Calculated properties

Mo6CuAl (space group Pm-3); vdW-DF-cx; volume: 14.8 Å³ per atom
PdPtSe₂ (space group Pmmm); r2SCAN; energy of formation: -0.37 eV per atom